HfO2 in Pca2_1, Y dopant on a Hf site next to a Zr dopant on a Hf site by PBE0 (remark: the host may rearrange around Y_Hf(+1)) -> binding energy (positive if they attract) (Y_Hf(+1) + Zr_Hf(0) → Y_Hf–Zr_Hf(+1)) 0.02 eV